Computed values

Calculations on v_O in strontianite (strontium carbonate) (space group No. 62) (8d: 0.09, 0.03, 0.82) with HSE06 yield a transition level above valence band (-1/-2) of 5.91 eV and a transition level below conduction band (-1/-2) of 0.53 eV. Calculations on a (010) slab of monoclinic Y₅S₇ (space group No. 12) (outermost layer Y₅S₇, subsurface Y₅S₇) with r2SCAN yield a work function of 3.4 eV. With r²SCAN+U, we obtain for a (31-1) slab of monoclinic V₃Sr₂O₈ (space group No. 12) (outermost layer O, subsurface O and V) a filled surface states above valence top of 0.17 eV and a tensile surface stress averaged over directions of 0.4 N/m. Calculations on S_P in monoclinic Na₃BP₂ (space group No. 14) (at (0.0, 0.72, 0.36) on a 4e lattice site) with HSE06 yield a transition level above valence band (+1/0) of 1.98 eV, a transition level below conduction band (+1/0) of 0.63 eV, a transition level above valence band (0/-1) of 2.09 eV and a transition level below conduction band (0/-1) of 0.52 eV.